Computed values

## Cu2OSeSr [#63]
r2SCAN results
states at the Fermi level per eV per atom of its element (Sr 4d): 0.00
states at the Fermi level per eV per atom of its element (Cu 3d): 0.005
states at the Fermi level per eV per atom of its element (O 2p): 0.001
states at the Fermi level per eV per atom of its element (Se 4p): 0.010

## CuLaPt [#187]
r2SCAN results
states at the Fermi level per eV per atom of its element (La 5d): 0.89
states at the Fermi level per eV per atom of its element (La 4f): 0.076
states at the Fermi level per eV per atom of its element (Pt 5d): 0.18
states at the Fermi level per eV per atom of its element (Cu 3d): 0.099

## Ba2AgGa4Si3 [P-4m2]
r2SCAN results
states at the Fermi level per eV per atom of its element (Ba 5d): 0.42
states at the Fermi level per eV per atom of its element (Ag 4d): 0.069
states at the Fermi level per eV per atom of its element (Ga 4s): 0.11
states at the Fermi level per eV per atom of its element (Ga 4p): 0.33
states at the Fermi level per eV per atom of its element (Si 3p): 0.22

## ScPt3 [P63/mmc]
r2SCAN results
states at the Fermi level per eV per atom of its element (Sc 3d): 0.20
states at the Fermi level per eV per atom of its element (Pt 5d): 0.80

## CaGe2Pt4 [#136]
r2SCAN results
states at the Fermi level per eV per atom of its element (Ca 3d): 0.26
states at the Fermi level per eV per atom of its element (Pt 5d): 0.35
states at the Fermi level per eV per atom of its element (Ge 4s): 0.059
states at the Fermi level per eV per atom of its element (Ge 4p): 0.43

## CuNbNiZn [#99]
r2SCAN results
states at the Fermi level per eV per atom of its element (Nb 4d): 1.15
states at the Fermi level per eV per atom of its element (Ni 3d): 0.65
states at the Fermi level per eV per atom of its element (Cu 3d): 0.14
states at the Fermi level per eV per atom of its element (Zn 3d): 0.010

## Ni4O6Zn [#63]
r2SCAN+U results
states at the Fermi level per eV per atom of its element (Zn 3d): 0.047
states at the Fermi level per eV per atom of its element (Ni 3d): 0.18
states at the Fermi level per eV per atom of its element (O 2p): 0.28

## BaGaNiPd [#160]
r2SCAN results
states at the Fermi level per eV per atom of its element (Ba 5d): 0.41
states at the Fermi level per eV per atom of its element (Ni 3d): 0.57
states at the Fermi level per eV per atom of its element (Pd 4d): 0.22
states at the Fermi level per eV per atom of its element (Ga 4s): 0.043
states at the Fermi level per eV per atom of its element (Ga 4p): 0.53